Simulation summary

- Pd3Au2Ga2 intermetallic (C2/m), -3% uniaxial strain parallel to [001]: r2SCAN (remark: doubtful: the cells may differ in a second way, such as a distortion that only some of them made, so their differences needn't come from the stated change) mean transverse strain 1.784 %
- MgNbFe2 intermetallic (Fm-3m): HISS density of states within about 0.2 eV of the Fermi level 0.221 states/eV per atom, spin polarisation near the Fermi level 49.95 %, largest spin moment on one atom 3.473 μB